Calculated properties

Crystal & System & Method & Remark & Result \\
\hline
hydrogen interstitial (H_i) in low-density amorphous InGaZnO4, density 4.75 g/cc & 168-atom supercell, sample 8, EF at the CBM, referenced to ½H2 & HSE06 & a learned potential made the glass; the activation energy is too high, to judge by measurements & sum of the lowest formation energy and the long-range migration barrier, charge +1 0.55 eV \\
amorphous Ga2O3 containing an H_i defect & average over samples, Fermi energy at the conduction band bottom, with respect to ½H2 & DD-PBE0 & a learned potential made the glass; the activation energy is too high, to judge by measurements & sum of the lowest formation energy and the long-range migration barrier, charge +1 1.73 eV \\
oxygen vacancy in amorphous mixed In–Ga oxide, metal ratio In:Ga = 1:5 & 180-atom supercell, sample 2, EF at the CBM, referenced to ½O2 & r2SCAN & a learned potential made the glass; not checked against measurements & sum of the lowest formation energy and the long-range migration barrier, charge +2 4.25 eV \\
H interstitial in amorphous In-Ga-Zn-O (In:Ga:Zn = 1:1:2) & 162-atom supercell, sample 8, EF at the CBM, referenced to ½H2 & HSE06 & a learned potential made the glass; the activation energy is too high, to judge by measurements & sum of the lowest formation energy and the long-range migration barrier, charge +1 0.27 eV \\
H interstitial in amorphous In-Ga-Zn-O (In:Ga:Zn = 2:1:2) & 161-atom supercell, sample 1, EF at the CBM, referenced to ½H2 & r2SCAN & a learned potential made the glass; the activation energy is too high, to judge by measurements & sum of the lowest formation energy and the long-range migration barrier, charge +1 -0.03 eV \\
V_O in amorphous In-Ga-Zn-O (In:Ga:Zn = 2:1:3 at. ratio) & 162-atom supercell, sample 4, EF at the CBM, referenced to ½O2 & HSE06 (relaxed in HSE06) & a learned potential made the glass; not checked against measurements; corrected for the glass's own relaxation & sum of the lowest formation energy and the long-range migration barrier, charge +2 3.11 eV \\
an O vacancy in amorphous In-Ga-Zn oxide (In:Ga:Zn = 3:2:1) & 174-atom sample no. 3, Fermi level at the conduction band minimum, against ½O2 & DD-PBE0 & a learned potential made the glass; not checked against measurements; corrected for the glass's own relaxation & sum of the lowest formation energy and the long-range migration barrier, charge +2 3.85 eV \\
H interstitial in amorphous In-Ga-Zn-O (In:Ga:Zn = 5:1:3) & 168-atom supercell, sample 3, EF at the CBM, referenced to ½H2 & DD-PBE0 & a learned potential made the glass; the activation energy is too high, to judge by measurements & sum of the lowest formation energy and the long-range migration barrier, charge +1 0.33 eV \\